r2SCAN-D4/SMD//B3LYP-D4 with no outer waters predicts that the aqueous conversion of [La(C3H2O4)(OH)(H2O)6] (distorted dodecahedral, singlet, ligand bound by 1 carboxyl O) to [La(C3H2O4)(OH)(H2O)3] (octahedral, singlet, ligand bound by 2 carboxyl O) (balanced by liquid water; ligand, in any protonation state: malonate) (remark: not checked against measurements) has a standard-state Gibbs free energy change (25 °C) of 6.3 kJ/mol.
r2SCAN meta-GGA predicts that a Ga vacancy near the interface of pseudomorphic In0.5Ga0.5As on InP(001) (8.1 Å into the In0.5Ga0.5As from interface 1, at a site bonded to 4 As) (remark: one site in one model; one charge is only metastable; the same calculation in HSE06 missed its lab check) has a -2/-3 trap level above the In₀.₅Ga₀.₅As valence band edge of 0.38 eV.
r2SCAN meta-GGA gives one impact of a neutral 35 eV Ar atom on Si0.5Ge0.5(100)-(2×1), with one Cl on each dimer atom (incident along the normal, aimed at a point 0.1 Å from the highest Si atom, on a line that passes 0.64 Å from Cl 1.9 Å above the top and 0.10 Å from Si at the top, slab at 0 K) (remark: not checked against measurements; the slab is thin for this impact; one trajectory, not a mean) a net energy change of the relaxed slab plus any departed species at rest, relative to the pristine slab and the free projectile of 5.28 eV.
r2SCAN+rVV10 gives charge-compensated La-doped HfO₂, space group Pbcn (No. 60), 6.25% cation-site doping, 1.56% of O sites vacant (lattice-matched to the polar phase's (001) plane under -2% biaxial strain, own minimum-energy orientation, cation disorder from a single Hf₃₀La₂O₆₃ SQS) (remark: not checked against measurements) a shortest edge length of the pseudo-cubic unit cell of 4.943 Å, a middle pseudocubic lattice parameter of 5.158 Å and a pseudocubic long-axis length of 5.693 Å.
PBEsol ΔSCF on r2SCAN+rVV10 geometries predicts that an F atom (bonded to Ti of the surface) of reacted SiF4 (split into F3Si (on O and Ti) and F (on Ti)) on pristine anatase TiO₂(101) (0.86 nm⁻² coverage) (remark: its lab check passed, but had no case like this; other products may be lower) has a F 1s core-level binding energy (CLBE, from the surface's pre-adsorption vacuum level, aligned to one measured peak) of 689.35 eV.
r2SCAN meta-GGA gives amorphous indium tin zinc oxide (In:Sn:Zn = 3:1:2 in atomic ratio) with interstitial hydrogen (charge +1, hydroxyl O bonded to Zn at 2.07 and 2.08 Å and In at 2.17 Å, next O at 1.74 Å from H) (remark: a learned potential made the glass; this method's wavenumbers just missed their lab check) an O-H stretching vibration wavenumber without anharmonic correction of 3270 cm^-1, an O–H bond distance of 0.988 Å and a q_Bader(H) of 0.60 e.
HSE06 hybrid DFT predicts that Cd_Ga–Vac_Ga in wurtzite gallium mononitride (P6₃mc) (spin state with total moment 2 μB for defect charge -2 and 1 μB for defect charge -3) (remark: the pair isn't bound at some charges; the carrier changes its orbital on the way; such barriers missed their lab check, and real ones can be far lower) has a Marcus-theory energy barrier to electron capture, initial charge -2 of 0.12 eV and a Marcus-theory energy barrier to hole capture, initial charge -3 of 1.01 eV.
LAK on r2SCAN geometries predicts that an In atom (bonded to 5 O; 3.85 Å from the defect) at interstitial H (charge -1; as a hydroxyl; nearest metals In at 2.4 Å, Ga at 2.6 Å, In at 2.8 Å, Ga at 3.1 Å and Ga at 3.3 Å) in a-InGaO (In:Ga = 1:1) (remark: such values missed their lab check, which had only other elements; a learned potential made the glass; metals trap two of the electrons, and in HSE06 such forms are almost never as stable as charge +1) has a C_Q(¹¹⁵In) of 191 MHz.
r2SCAN+rVV10 + harmonic transition-state theory on rescaled rev-vdW-DF2 geometries and vibrations predicts that inward migration of oxygen at the Si/Ti-terminated (210) surface of TiSi (axes b < c < a, 1.0 O atoms/nm², from its most stable site on the surface to that up to 2.15 Å deep) (remark: not checked against measurements) has a decadic logarithm of the 200 °C rate coefficient in s⁻¹ of -10.0, a decadic logarithm of the 300 °C rate coefficient in s⁻¹ of -6.0 and a decadic logarithm of the 400 °C rate coefficient in s⁻¹ of -3.3.
HSE06 hybrid DFT predicts that a Ru_Zr center in monoclinic zirconium(IV) oxide (P2₁/c) (charge -1, spin 1/2, about C1 symmetry, nucleus: Zr with 7 O at 2.05 to 2.27 Å, 3.17 Å from the atom with the most spin) (remark: hardly checked against measurements for such a metal; the isotropic part lacks core polarization) has an anisotropic component (A∥ − A_iso)/2 of the ⁹¹Zr hyperfine tensor of -0.72 MHz.
ωB97M-V/SMD//B3LYP-D4 with no outer waters gives [La(C₂H₄NO₂)(OH)(H₂O)₇]+ in aqueous media (tricapped trigonal prismatic, singlet, ligand bound by 1 carboxyl O; ligand, in any protonation state: glycinate) an intrinsic atomic orbital (IAO) charge of the La atom of 1.67 e, an IAO charge of glycinate of -0.58 e, a sum of IAO atomic charges over the OH ligand of -0.59 e, a mean IAO partial charge on the H₂O ligands of 0.07 e and a most positive IAO partial charge among the hydrogen atoms of 0.425 e.
RPBE on rescaled rev-vdW-DF2 geometries predicts that the Nb_Al defect 2.2 Å beneath the Al/Rh-terminated (110) surface of RhAl (remark: the same calculation in rev-vdW-DF2 missed its lab check on pure metals) has a ΔE_sub (Nb from Nb(s), Al to Al(s)) of 1.28 eV and a segregation energy ΔE_seg referenced to a like site 4.3 Å beneath the surface (negative values favour this site) of -0.46 eV.
HISS gives near-interfacial Ga_i defect in an a-HfO₂/a-In₃GaZn₂O₈ stack (3.5 Å into the amorphous HfO2 from interface 1, bonded to 5 O at charge +3, bonded to 1 Hf + 3 O at charge +1) (remark: one site in one model; not converged with the cell's size; the same calculation in HSE06 missed its lab check) an effective correlation energy U for defect charge q = +2 of -1.18 eV.
rev-vdW-DF2 predicts that bilayer ZnCl₂ on PtS₂ (CdI₂-type, parallel, AbC BcA) (atomic planes listed from the bottom, A/B/C for anions, layers strained to share one in-plane unit cell) (remark: not checked against measurements) has an energy difference ΔE from the AbC AbC configuration of 1.47 meV per unit cell, a vertical distance between the nearest atomic planes of adjacent layers of 3.069 Å, a ΔV (top vacuum − bottom vacuum) of 142.6 mV, a frequency of the shearing vibration between rigid layers of 16.4 cm^-1 and an ω_LBM (rigid layers) of 32.8 cm^-1.
r2SCAN meta-GGA predicts that boron trapped by the aluminum vacancy in TiAlN₂ (I4₁/amd) (CN = 3 (N) around B, one Ti moved to an Al site, incl. vacancy formation, μ(B) from B₂H₆ with H₂ released, μ(Al) from pure Al) (remark: not checked against measurements) has an energy of solution ΔE_sol (ZPE not included) of 2.80 eV and a ZPE-corrected solution energy of 2.50 eV.
r2SCAN+rVV10 gives initially bare MgO(100), after replacing 2.8 O per nm² by S (1.41 nm² cell) a valence band maximum of the slab's upper half relative to vacuum of -6.45 eV and a LUMO energy of the top half of the slab with respect to the vacuum level of -1.80 eV.
TASK predicts that an O vacancy near the o-HfO₂(100)/a-Al₂O₃ interface (mixed Al/Hf coordination (2 Al, 1 Hf), 1.0 Å inside a-Al₂O₃ from interface 2) (remark: one site in one model; the same calculation in HSE06 missed its lab check) has a defect charge transition energy (+1/0) above the valence band edge of orthorhombic HfO₂ of 3.40 eV.
r2SCAN+rVV10//rev-vdW-DF2 predicts that the reaction Ir(EtCp)(cod)* → Ir(EtCp)* + cod* on Ir(111) precovered with 0.6 (EtCp) per nm² (1.61 nm² cell, cod: 1,5-cyclooctadiene) (remark: the same calculation in rev-vdW-DF2 missed its lab check on clean surfaces' barriers; a lower path, on which other bonds change too, may exist; DFT didn't follow the whole path) has a barrier height from the adsorbed reactant to the transition state of 2.01 eV and an ETS relative to the gas-phase reactant of 0.44 eV.
r2SCAN+rVV10 predicts that a top Al atom (originally bonded to 6 F) carrying 2 N2H4 on α-AlF3(01-12) at its sixfold site (1.92 nm² cell) (remark: a state may be metastable) has an atoms-in-molecules (AIM) Bader charge of Al of 2.61 e, a total Bader charge on the ligands of 0.10 e, an outward displacement of the Al atom of 1.40 Å, a minimum Al-surface bond length of 1.83 Å and a residual coordination number of the Al atom to the surface of 3.
LAK on r2SCAN geometries gives an O atom (neighbours Ga at 1.93 Å (which has 3 O), Zn at 2.02 Å (4 O), Zn at 2.02 Å (4 O), Zn at 2.04 Å (4 O); 2.87 Å from the defect) at an O vacancy holding one H (charge 0; as H on metal; the missing O was bonded to 2 Ga and 1 Zn; nearest metals Zn at 1.7 Å, Ga at 2.1 Å, Ga at 2.1 Å, Ga at 3.4 Å and Zn at 3.4 Å) in a-GaZnO (Ga:Zn = 1:2) (remark: a learned potential made the glass; it may ionize in a larger cell; this form is never the stable one in HSE06) a s-channel spin population in the atom's projector augmented-wave sphere of 0.009 electrons and an atomic p spin population (PAW sphere) of 0.059 electrons.
PBE0-D3(BJ) on r2SCAN+rVV10 geometries gives the reaction Si-O + H2S → Si-SH + H-O of one molecule with one Si-O bond in amorphous silicon oxycarbide with 9% C and no H (modelled as Si42C10O64) (at one 1.66 Å bond picked as typical, with the attacked Si bonded to 3 O and 1 C, and the leaving O to 2 Si at an angle of 129° to the bond) (remark: not checked against measurements; the glass is a bond-switching model) a pre-reactive complex energy relative to the separated reactants (free molecule and empty glass) of -0.49 eV.
rev-vdW-DF2 with spin-orbit coupling predicts that a 5-layer stack of InSe in AbbA BccB CaaC AbbA CaaC stacking (bottom-up stacking notation, uppercase anions) (remark: not checked against measurements) has a ΔV (electrostatic potential averaged over atomic sites, layer 2 − layer 1, counted from the bottom) of 14.0 mV, a ΔV (electrostatic potential averaged over atomic sites, layer 3 − layer 2, counted from the bottom) of -3.8 mV, a ΔV (electrostatic potential averaged over atomic sites, layer 4 − layer 3, counted from the bottom) of -10.9 mV and a ΔV (electrostatic potential averaged over atomic sites, layer 5 − layer 4, counted from the bottom) of -9.6 mV.
HISS predicts that an O vacancy decorated with 2 H atoms in the interfacial region of HfO₂ on Ge(001) (0.4 Å from the upper (001) face of Ge, interface 1, into amorphous HfO₂) (remark: one site in one model; includes a wider rearrangement of the stack; the carrier is trapped on other atoms nearby; not checked against measurements) has a total binding energy with respect to 2 isolated H atoms (positive = stable), with the charge state held at +1 of 6.23 eV.
HSE06-D3(BJ)//r2SCAN+rVV10 gives the reaction Ca* + MoF6(g) → [1 Mo in Ca's place, with 4 F adsorbed]* + CaF2(g) at a top Ca atom (originally bonded to 5 O) on clean (100) surface of CaO (surface area of 1.37 nm² per cell) (remark: not checked against measurements) a conversion energy ΔE_conv of -4.81 eV.
HSE06 hybrid DFT gives F on O's site in Si2N2O (Cmc21) (net spin 1 μB at charge 0 and 0 μB at charge -1, in a metastable form at charge -1) (remark: one charge is never the lowest (negative U); from an extrapolated curve; such barriers missed their lab check, and real ones can be far lower) a classical barrier to hole trapping by the defect in charge state -1, from configuration-coordinate curves of 2.29 eV.
DFT-LDA predicts that polar Pca2₁ ZrO₂ containing La on 6.25% of cation sites together with compensating O-site vacancies on 1.56% of O sites (lattice-matched to the polar phase's (111) plane under 0% biaxial strain, own minimum-energy orientation, cation disorder from a single Zr₃₀La₂O₆₃ SQS) (remark: not checked against measurements) has a calculated band gap Eg (counting any defect levels) of 3.37 eV.
optB86b-vdW on r2SCAN geometries gives vanadium diffusion via vacancies in pentatitanium trisilicide (P6₃/mcm) (on the Ti sublattice, in a pair with one Ti vacancy) (remark: not checked against measurements) a vacancy–solute binding energy, positive for attraction of 0.02 eV.
rev-vdW-DF2//r2SCAN+rVV10 gives the reaction Hf(NMe2)3* + F* + HNMe2(g) → Hf(NMe2)4* + HF(g) at a top Hf atom (originally bonded to 6 F) on HfOF₂ in the amorphous phase (surface area of 1.39 nm² per cell) (remark: not checked against measurements; one site of one small amorphous model) a ligand uptake energy (negative = exothermic) of 1.51 eV.
r2SCAN meta-GGA predicts that an O atom (neighbours Zn at 1.91 Å (which has 4 O), Zn at 1.97 Å (4 O), In at 2.15 Å (5 O), In at 2.36 Å (6 O); 2.5 Å from the defect) at an O vacancy with one H 3.5 Å away (charge 0; as H on metal; the missing O was bonded to 1 In, 1 Ga and 2 Zn; the metals nearest to the vacant site are In at 1.7 Å, In at 2.2 Å, In at 2.3 Å, Zn at 2.9 Å and Ga at 3.4 Å) in a-InGaZnO (In:Ga:Zn = 4:2:3) (remark: not checked against measurements; a learned potential made the glass; this form is never the stable one in HSE06) has a ¹⁷O isotropic hyperfine coupling constant of -23.4 MHz, a ¹⁷O hyperfine principal value (smallest in magnitude) of -15.4 MHz, an intermediate-magnitude principal value of the ¹⁷O hyperfine tensor of -15.5 MHz and a largest-magnitude ¹⁷O A-tensor principal component of -39.4 MHz.
ωB97M-V/C-PCM//B3LYP-D4 predicts that the silicon nitride wet-etch step in which aqueous HF with H₃PO₄ breaks the Si-N bond of the model cluster Si(NH₂)F₂-NHSiH₃ (microsolvated by 3 additional H2O, c(preassociated etchant) = 1 mol/L, associative path) (remark: this method missed its lab check) has a Gibbs free energy of the reactant complex relative to the separated reactants at 25 °C of 39.1 kJ/mol, a relative free energy ΔG of the adduct IM1 at 25 °C (separated reactants taken as zero) of -29.7 kJ/mol, a ΔG(TS2) vs. separated reactants (Si–F formation, 2 H transfers, 25 °C) of 9.6 kJ/mol, a ΔG(IM2) relative to isolated reactants (adduct, T = 25 °C) of -30.9 kJ/mol, a TS3 Gibbs energy vs. free reactants (2 H transfers, 25 °C) of -17.0 kJ/mol and a relative Gibbs energy of intermediate 3 (adduct, 25 °C, separated reactants = 0) of -92.7 kJ/mol.
rev-vdW-DF2 predicts that the reaction Mo((CH3)3CN)2Cl2* → Mo((CH3)3CN)Cl2* + (CH3)3CN* on Mo(110) precovered with 11.4 Si per nm² (1.75 nm² cell) (remark: this method missed its lab check on clean surfaces' barriers; the barrier may be too high, as the path starts above the reactants' lowest state; the surface itself rearranges; the clean surface was searched harder than the layer) has a transition-state energy relative to that on the clean surface, both referenced to the gas phase of 3.45 eV.
harmonic transition-state theory on optB88-vdW//rev-vdW-DF2 predicts that the elementary step cyclo[CH₂CH₂CHCHCH₂CHCHCH]* → cyclo[CH₂CHCHCH₂CHCHCHCH]* + H* on the Rh(100) surface (remark: the same calculation in rev-vdW-DF2 missed its lab check on barriers) has a log10 of the forward rate constant in s⁻¹ at 200 °C of 10.0, a log10 of the forward rate constant in s⁻¹ at 300 °C of 10.4, a log10 of the forward rate constant in s⁻¹ at 400 °C of 10.7 and a 300 °C reverse rate constant per site at unit coverages, log10(k/s⁻¹) of 4.6.